Calculated properties

According to GGA-PBEsol, the band of the C-C stretch of CH bonded to two C and Hf (the lower in wavenumber of 2 such; 2 modes per cell) at the reacting site after the step O-H* + HfCp2Me2 → O-Hf(C5H5)2Me* + CH4 on α-cristobalite SiO2(101) with 4.9 single silanols per nm² (1.6 nm² cell) (remark: not checked against measurements; the product may have lower forms) has an infrared intensity (per cell, field normal to the surface) of 1.1 km/mol.